Simulation summary

The (010) surface of orthorhombic KCdF3 [Pnma] (ending in KF over F, from the bulk band edges) was studied in DFT-r2SCAN, where its electron affinity equals 2.19 eV. Within r2SCAN+rVV10, the (102) surface of tetragonal ordered Mg₀.₂₅Cd₀.₂₅Zn₀.₅Te [I4̄2m, tetragonal] (outermost layer MgCdZn₂Te₄, subsurface MgCdZn₂Te₄, from the bulk band edges) is found to have an electron affinity of 3.77 eV. Within DFT-r2SCAN, the (210) surface of luzonite-type In₀.₂₅Ga₀.₇₅P (outermost layer P, subsurface InGa, from the bulk band edges) is found to have an electron affinity of 3.40 eV. Within DFT-HSE06, the (001) surface of orthorhombic ordered InAs₀.₇₅P₀.₂₅ [Pmm2, orthorhombic] (outermost layer a half layer of In, subsurface AsP, from the bulk band edges) is found to have an electron affinity of 4.29 eV. The (101) surface of orthorhombic CsPbBr₃ (outermost layer Br, subsurface Cs, from the bulk band edges) was studied in r2SCAN+rVV10, where its electron affinity equals 3.01 eV. Within DFT-HSE06, the (100) surface of monoclinic La₂Ti₂O₇ (outermost layer TiO₂, subsurface TiO, from the bulk band edges) is found to have an electron affinity of 2.38 eV. The (011̄11) surface of skippenite (Bi₂TeSe₂) (outermost layer Se, subsurface Bi and Te, from the bulk band edges) was studied in DFT-HSE06, where its electron affinity equals 4.27 eV. Within DFT-HSE06, the (001) surface of monoclinic SrVO₂(PO₄) [P2₁/c, monoclinic] (outermost layer O, subsurface Sr, from the bulk band edges) is found to have an electron affinity of 4.37 eV. The (010) surface of MgZn3O4 [Pmn21] (ending in Zn2O2 over MgZnO2, from the bulk band edges) was studied in DFT-HSE06, where its electron affinity equals 4.03 eV. The (10-1) surface of MoMn2P12 [C2/c] (ending in P over 3 P, from the bulk band edges) was studied in DFT-r2SCAN, where its electron affinity equals 5.14 eV. The (10-10) surface of Cd5TeSe4 [P3m1] (ending in Cd5Te2Se3 over Cd5Se5, from the bulk band edges) was studied in r2SCAN+rVV10, where its electron affinity equals 5.00 eV. The (311) surface of cubic Sr₂MnZrO₆ [Fm3̄m, cubic] (outermost layer 2 O (out of SrO₃), subsurface Zr, from the bulk band edges) was studied in r2SCAN+U, where its electron affinity equals 4.19 eV. Within DFT-r2SCAN, the (010) surface of wurtzite-stannite Cu₂CdSiS₄ (outermost layer 2 S, subsurface 2 Cu, from the bulk band edges) is found to have an electron affinity of 3.77 eV. The (100) surface of Ga2SnO4 [Ama2] (ending in half a plane of SnO over O, from the bulk band edges) was studied in DFT-r2SCAN, where its electron affinity equals 3.30 eV. The (100) surface of orthorhombic BeSiN₂ [Pna2₁, orthorhombic] (outermost layer BeSiN₂, subsurface BeSiN₂, from the bulk band edges) was studied in DFT-HSE06, where its electron affinity equals 0.87 eV. The (001) surface of monoclinic SrTiO₃ [P2₁/m, monoclinic] (outermost layer O, subsurface Sr, from the bulk band edges) was studied in DFT-r2SCAN, where its electron affinity equals 1.56 eV. When SrTiO3 (Pm-3m) is measured, the electron affinity is 3.9 eV. The (021) surface of monoclinic K₃Zr(SO₄)F₅·H₂O [P2₁/c, monoclinic] (outermost layer K, subsurface H, from the bulk band edges) was studied in DFT-HSE06, where its electron affinity equals 0.51 eV. Within DFT-HSE06, the (100) surface of monoclinic Ba₃Sn₂P₄ [P2₁/c, monoclinic] (outermost layer Ba (out of BaSn), subsurface a half layer of P, a half layer of P, Sn, 2 Ba, Sn (out of BaSn) and P, from the bulk band edges) (remark: The ionisation energy lies outside the usual range, so it may be wrong) is found to have an electron affinity of 0.32 eV. The (0001) surface of rhombohedral NiPdF₆ [R3̄, rhombohedral] (outermost layer a half layer of Ni, subsurface 3 F, from the bulk band edges) was studied in r2SCAN+U, where its electron affinity equals 8.33 eV. The (001) surface of tetragonal CuInTe₂ [I4̄2d, tetragonal] (outermost layer a half layer of Te, subsurface CuIn, from the bulk band edges) was studied in DFT-HSE06, where its electron affinity equals 3.66 eV. The (211) surface of cubic BaS [Pm3̄m, cubic] (outermost layer BaS, subsurface BaS, from the bulk band edges) was studied in r2SCAN+rVV10, where its electron affinity equals 2.46 eV. As measured, BaS (cubic, Fm-3m) has an electron affinity of 0.84 eV (800 K). Within r2SCAN+rVV10, the (001) surface of alphaII-VO(PO₄) (outermost layer O, subsurface V, from the bulk band edges) is found to have an electron affinity of 6.56 eV. The (001) surface of monoclinic Y₅Ir₂O₁₂ [C2/m, monoclinic] (outermost layer a half layer of Ir, subsurface 2 O, from the bulk band edges) was studied in DFT-r2SCAN, where its electron affinity equals 5.59 eV. The (112̄0) surface of rhombohedral Ba₄ZrO₆ [R3̄c, rhombohedral] (outermost layer 2 Ba, subsurface 2 O, from the bulk band edges) was studied in DFT-r2SCAN, where its electron affinity equals 0.02 eV. Within r2SCAN+U, the (101) surface of tetragonal Sr₂MnTeO₆ [I4/m, tetragonal] (outermost layer a half layer of Mn, subsurface O, from the bulk band edges) is found to have an electron affinity of 1.74 eV. Within DFT-HSE06, the (100) surface of tetragonal MgNiO₂ [I4₁/amd, tetragonal] (outermost layer MgNiO₂, subsurface MgNiO₂, from the bulk band edges) is found to have an electron affinity of 0.75 eV. The (10-1) surface of BaMoF6 [P-1] (ending in F over F, F and BaMo, from the bulk band edges) was studied in DFT-HSE06, where its electron affinity equals 4.86 eV. Within DFT-r2SCAN, the (100) surface of orthorhombic CaC₂O₄ [Pmna, orthorhombic] (outermost layer 2 O, subsurface C, from the bulk band edges) is found to have an electron affinity of 3.81 eV. Within DFT-HSE06, the (010) surface of SrCaYRuO6 [Pc] (ending in O over O and Ca, from the bulk band edges) is found to have an electron affinity of 4.02 eV. Within r2SCAN+rVV10, the (111) surface of Pb3SnTe4 [P4/mmm] (ending in half a plane of SnTe over PbTe, from the bulk band edges) is found to have an electron affinity of 3.78 eV. The (01-11) surface of Ba5V5O14 [P-3m1] (ending in Ba over Ba and O, from the bulk band edges) was studied in DFT-HSE06, where its electron affinity equals 0.79 eV. The (010) surface of monoclinic LuMoO₄ [C2/c, monoclinic] (outermost layer 2 O, subsurface Lu, from the bulk band edges) was studied in DFT-HSE06, where its electron affinity equals 4.65 eV.